Calculated properties

amorphous InGaZnO4, In atom (bonded to 5 O; 3.27 Å from the defect) at interstitial H (charge -1; as H on metal; nearest metals Ga at 1.6 Å, Ga at 2.1 Å, Zn at 3.3 Å, In at 3.3 Å and Ga at 3.3 Å); LAK on r²SCAN geometries (remark: such values missed their lab check, which had only other elements; a learned potential made the glass; usually not the lowest form at this charge); quadrupole coupling C_Q of ¹¹⁵In: 279 MHz
amorphous In-Ga-Zn oxide (In:Ga:Zn = 4:2:3), In atom (bonded to 6 O; 3.86 Å from the defect) at an O vacancy holding one H (charge +1; as H on metal; the missing O was bonded to 1 In, 1 Ga and 1 Zn; nearest metals Ga at 1.9 Å, Zn at 2.3 Å, In at 2.6 Å, Zn at 3.0 Å and In at 3.5 Å); r²SCAN (remark: such values missed their lab check, which had only other elements; a learned potential made the glass; the sign means little, as η is near 1); quadrupole coupling C_Q of ¹¹⁵In: 104 MHz; field-gradient asymmetry η: 0.97
non-crystalline In–Ga–Zn oxide with [In]:[Ga]:[Zn] = 2:2:1, In atom (bonded to 4 O at 2.00 to 2.10 Å), defect-free, melt-quenched sample 4; r²SCAN (remark: such values missed their lab check, which had only other elements; a learned potential made the glass); quadrupole coupling C_Q of ¹¹⁵In: -331 MHz; field-gradient asymmetry η: 0.44